Computed values

Calculations on monoclinic As1 In5 P3 Sb1 in Cm, no. 8 (+2.25% biaxial strain in the (001) plane) with DFT-LDA yield an energy relative to the unstrained cell of 8.289 meV/atom and a mean in-plane stress, positive in tension of 2.129 GPa.

Calculations on Tl2H2I3Br in Fmm2 (+1% biaxial strain in the (001) plane, other dimensions held) with PET-MAD-S 1.6 (machine-learned potential) yield an energy relative to the unstrained cell of 0.622 meV/atom and a mean in-plane stress, positive in tension of 0.300 GPa.

Calculations on BaCO3 in R3m (-0.5% biaxial strain in the (0001) plane) with DFT (PBEsol) yield an energy relative to the unstrained cell of 0.251 meV/atom and a mean in-plane stress, positive in tension of -0.516 GPa.

Calculations on orthorhombic Cu2 S2 Se2 Si1 Zn1 in Fmm2, no. 42 (-2% biaxial strain in the (001) plane) with MACE-MPA-0 (machine-learned potential) yield an energy relative to the unstrained cell of 3.927 meV/atom and a mean in-plane stress, positive in tension of -1.594 GPa.